Computed values

Within RPBE//r2SCAN+rVV10, initially bare Cu(111), after adsorbing 1.5 N per nm² (0.66 nm² cell) (remark: r2SCAN+rVV10 missed its lab check on level shifts) is found to have a φ of 4.93 eV and a Δφ vs. the unmodified surface of 0.27 eV.

A Ga atom (bonded to 4 O; 2.95 Å from the defect) at an O vacancy (charge 0; the missing O was bonded to 1 Ga and 2 Zn; nearest metals Ga at 1.4 Å, Zn at 1.8 Å, Ga at 2.9 Å, Zn at 3.1 Å and Ga at 3.8 Å) in amorphous InGaZnO4 of low density (5.53 g/cm³) was studied in LAK on r2SCAN geometries (remark: such values missed their lab check; a learned potential made the glass; the sign means little, as η is near 1), where its ⁷¹Ga C_Q equals 6.8 MHz.